* beta-Ga$_{2}$O$_{3}$ in C2/m, monoclinic, Sb$_{Ga}$ defect, in its lowest form at each charge: HSE06 (remark: not checked against measurements) P$_{min}$ (q = 0), lowest principal value of the elastic dipole tensor P$_{ij}$ (P > 0 for expansion) 14.7 eV, P$_{2}$ (q = 0), elastic dipole tensor eigenvalue with P$_{1}$ ≤ P$_{2}$ ≤ P$_{3}$ (positive for expansion) 18.1 eV, largest principal value of the elastic dipole tensor in charge state 0 (positive for lattice expansion) 19.2 eV
* AlN, nearest-neighbor C$_{N}$–Li$_{Al}$ pair, in its lowest form at each charge: DD-r2SCAN (remark: not checked against measurements) lowest of the three principal elastic dipole components, charge -2, Fermi level pinned to the VBM (positive = lattice dilation) -6.2 eV, middle eigenvalue of the elastic dipole tensor, charge state -2, E$_{F}$ at the valence band maximum (positive for lattice expansion) 20.9 eV, maximum eigenvalue of the elastic dipole tensor P$_{ij}$ for q = -2 and E$_{F}$ = E$_{VBM}$ (positive = expansive) 20.9 eV
* GaP, P$_{i}$ defect, in its lowest form at each charge: DD-r2SCAN (remark: not checked against measurements) lowest of the three principal elastic dipole components, charge +1, Fermi level pinned to the VBM (positive = lattice dilation) 7.1 eV, middle eigenvalue of the elastic dipole tensor, charge state +1, E$_{F}$ at the valence band maximum (positive for lattice expansion) 10.8 eV, maximum eigenvalue of the elastic dipole tensor P$_{ij}$ for q = +1 and E$_{F}$ = E$_{VBM}$ (positive = expansive) 22.2 eV
* sinoite (N$_{2}$OSi$_{2}$), Ga$_{i}$ defect, in the lowest form on its migration path: r²SCAN (remark: not checked against measurements) lowest of the three principal elastic dipole components, charge +1, Fermi level pinned to the VBM (positive = lattice dilation) 4.3 eV, middle eigenvalue of the elastic dipole tensor, charge state +1, E$_{F}$ at the valence band maximum (positive for lattice expansion) 4.5 eV, maximum eigenvalue of the elastic dipole tensor P$_{ij}$ for q = +1 and E$_{F}$ = E$_{VBM}$ (positive = expansive) 9.8 eV
* sapphire (Al$_{2}$O$_{3}$), nearest-neighbor C$_{Al}$–N$_{O}$ pair, in its lowest form at each charge: HSE06 (remark: not checked against measurements) lowest of the three principal elastic dipole components, charge -2, Fermi level pinned to the VBM (positive = lattice dilation) 7.8 eV, middle eigenvalue of the elastic dipole tensor, charge state -2, E$_{F}$ at the valence band maximum (positive for lattice expansion) 18.7 eV, maximum eigenvalue of the elastic dipole tensor P$_{ij}$ for q = -2 and E$_{F}$ = E$_{VBM}$ (positive = expansive) 27.5 eV
* diamond-cubic Ge in Fd-3m, N on Ge's site next to interstitial O, in its lowest form at each charge: r²SCAN lowest of the three principal elastic dipole components, charge +1, Fermi level pinned to the VBM (positive = lattice dilation) -9.0 eV, middle eigenvalue of the elastic dipole tensor, charge state +1, E$_{F}$ at the valence band maximum (positive for lattice expansion) -7.7 eV, maximum eigenvalue of the elastic dipole tensor P$_{ij}$ for q = +1 and E$_{F}$ = E$_{VBM}$ (positive = expansive) 1.4 eV
* zinc-blende SiGe in F-43m, Zr on Si's site, an ordered alloy, in its lowest form at each charge: r²SCAN (remark: not checked against measurements) P$_{min}$ (q = 0), lowest principal value of the elastic dipole tensor P$_{ij}$ (P > 0 for expansion) -6.8 eV, P$_{2}$ (q = 0), elastic dipole tensor eigenvalue with P$_{1}$ ≤ P$_{2}$ ≤ P$_{3}$ (positive for expansion) 9.7 eV, largest principal value of the elastic dipole tensor in charge state 0 (positive for lattice expansion) 9.7 eV
* C54-Si$_{2}$Ti, Sn$_{Ti}$ defect: r²SCAN (remark: not checked against measurements) lowest principal elastic dipole moment (positive sign: defect expands the lattice) 5.5 eV, second-largest principal component of the elastic dipole tensor (positive if the defect expands the lattice) 10.9 eV, maximum eigenvalue of the elastic dipole tensor P$_{ij}$ (positive = expansive) 15.2 eV
* ordered Hf$_{0.5}$Zr$_{0.5}$O$_{2}$ in Pc, monoclinic, nearest-neighbor Al$_{Zr}$–N$_{O}$ pair, an ordered alloy, in its lowest form at each charge: HSE06 (remark: the supercell may bias an open shell's anisotropy; not checked against measurements) lowest of the three principal elastic dipole components, charge -1, Fermi level pinned to the VBM (positive = lattice dilation) -5.6 eV, middle eigenvalue of the elastic dipole tensor, charge state -1, E$_{F}$ at the valence band maximum (positive for lattice expansion) -3.3 eV, maximum eigenvalue of the elastic dipole tensor P$_{ij}$ for q = -1 and E$_{F}$ = E$_{VBM}$ (positive = expansive) 4.3 eV
* 3C-CSi in F-43m, cubic, nearest-neighbor O$_{C}$–Vac$_{C}$ pair, in its lowest form at each charge: r²SCAN (remark: not checked against measurements) lowest of the three principal elastic dipole components, charge +2, Fermi level pinned to the VBM (positive = lattice dilation) -20.5 eV, middle eigenvalue of the elastic dipole tensor, charge state +2, E$_{F}$ at the valence band maximum (positive for lattice expansion) -6.8 eV, maximum eigenvalue of the elastic dipole tensor P$_{ij}$ for q = +2 and E$_{F}$ = E$_{VBM}$ (positive = expansive) 20.8 eV
* alpha-quartz O$_{2}$Si in P3$_{2}$21, trigonal, nearest-neighbor N$_{O}$–F$_{i}$ pair, in its lowest form at each charge: HSE06 (remark: the supercell may bias an open shell's anisotropy; not checked against measurements) lowest of the three principal elastic dipole components, charge +1, Fermi level pinned to the VBM (positive = lattice dilation) 0.2 eV, middle eigenvalue of the elastic dipole tensor, charge state +1, E$_{F}$ at the valence band maximum (positive for lattice expansion) 2.2 eV, maximum eigenvalue of the elastic dipole tensor P$_{ij}$ for q = +1 and E$_{F}$ = E$_{VBM}$ (positive = expansive) 3.0 eV
* cubic O$_{3}$Y$_{2}$, Hf$_{Y}$ defect, in its lowest form at each charge: DD-r2SCAN (remark: the supercell may bias an open shell's anisotropy; not checked against measurements) P$_{min}$ (q = 0), lowest principal value of the elastic dipole tensor P$_{ij}$ (P > 0 for expansion) -7.3 eV, P$_{2}$ (q = 0), elastic dipole tensor eigenvalue with P$_{1}$ ≤ P$_{2}$ ≤ P$_{3}$ (positive for expansion) -4.9 eV, largest principal value of the elastic dipole tensor in charge state 0 (positive for lattice expansion) -2.8 eV
* baddeleyite (O$_{2}$Zr), Ti$_{i}$ defect, in the lowest form on its migration path: PBEsol (remark: not checked against measurements) lowest of the three principal elastic dipole components, charge +2, Fermi level pinned to the VBM (positive = lattice dilation) -4.0 eV, middle eigenvalue of the elastic dipole tensor, charge state +2, E$_{F}$ at the valence band maximum (positive for lattice expansion) 8.2 eV, maximum eigenvalue of the elastic dipole tensor P$_{ij}$ for q = +2 and E$_{F}$ = E$_{VBM}$ (positive = expansive) 19.0 eV
* rutile O$_{2}$Sn in P4$_{2}$/mnm, tetragonal, nearest-neighbor Vac$_{O}$–Vac$_{Sn}$ pair, in its lowest form at each charge: HSE06 (remark: the supercell may bias an open shell's anisotropy; not checked against measurements) lowest of the three principal elastic dipole components, charge -1, Fermi level pinned to the VBM (positive = lattice dilation) 0.3 eV, middle eigenvalue of the elastic dipole tensor, charge state -1, E$_{F}$ at the valence band maximum (positive for lattice expansion) 2.8 eV, maximum eigenvalue of the elastic dipole tensor P$_{ij}$ for q = -1 and E$_{F}$ = E$_{VBM}$ (positive = expansive) 19.4 eV
* CaF$_{2}$ in Fm-3m, cubic, nearest-neighbor Vac$_{Ca}$–Vac$_{F}$ pair, in its lowest form at each charge: HSE06 (remark: not checked against measurements) lowest of the three principal elastic dipole components, charge -1, Fermi level pinned to the VBM (positive = lattice dilation) 4.3 eV, middle eigenvalue of the elastic dipole tensor, charge state -1, E$_{F}$ at the valence band maximum (positive for lattice expansion) 6.1 eV, maximum eigenvalue of the elastic dipole tensor P$_{ij}$ for q = -1 and E$_{F}$ = E$_{VBM}$ (positive = expansive) 6.1 eV
* alpha-Ti in P6$_{3}$/mmc, hexagonal, Sn$_{Ti}$ defect: RPBE (remark: the same calculation in PBEsol missed its lab check) lowest principal elastic dipole moment (positive sign: defect expands the lattice) 1.7 eV, second-largest principal component of the elastic dipole tensor (positive if the defect expands the lattice) 1.7 eV, maximum eigenvalue of the elastic dipole tensor P$_{ij}$ (positive = expansive) 4.0 eV